Cu2O(100) with 5.6 bridging OH per nm² (a model of copper's native oxide), isopropoxodimethylaluminium adsorbed, 1.43 nm² cell, gas at 10 Pa by transition-state theory on rev-vdW-DF2//r2SCAN+rVV10 (remark: not checked against measurements; includes a rearrangement of the surface) => base-10 logarithm of the equilibrium fractional coverage of the intact adsorbate at 250 °C, without reactions -2.3
a-SiO<sub>2</sub> with an OH site density of 4.1 sites/nm², TiCl4 adsorbed on a full inhibitor layer of bis(dimethylamino)dimethylsilane (bound by SiMe2(NMe2)2 + H* → SiC4H12N* + C2H7N; 2.1 per nm²), less one molecule per cell,, A = 1.45 nm² per cell by r2SCAN+rVV10 (remark: not checked against measurements; one patch of a glass that a learned potential made; the reference layer relaxed to a lower form; the slab has a lower form) => energy change on adsorption of the intact molecule (negative if bound) -0.55 eV